1. wurtzite AlN, Ca_Al-B_Al complex, charge 0, spin 1/2, about Cs symmetry, nucleus: N with 3 Al at 1.91 to 1.92 Å, with the most spin: r²SCAN on HSE06 geometries ¹⁴N quadrupole coupling constant e²qQ/h 5.44 MHz, net spin within the atom's Voronoi cell 0.793 electrons
2. h-BN (P6_3/mmc), O_N-O_N complex, at the measured lattice, charge +1, spin 1/2, about Cs symmetry, nucleus: N with 3 B at 1.42 to 1.46 Å, 2.89 Å from the atom with the most spin, mean of 2 alike: r²SCAN on HSE06 geometries ¹⁴N quadrupole coupling constant e²qQ/h 0.29 MHz, net spin within the atom's Voronoi cell 0.002 electrons
3. hexagonal GaN, Li_Ga-As_N complex, charge +1, spin 1/2, about C1 symmetry, nucleus: N with 1 Li at 1.89 Å and 3 Ga at 1.90 to 1.93 Å, 2.75 Å from the atom with the most spin: r²SCAN on HSE06 geometries (remark: a lower, rearranged state exists) ¹⁴N quadrupole coupling constant e²qQ/h -1.14 MHz, net spin within the atom's Voronoi cell 0.163 electrons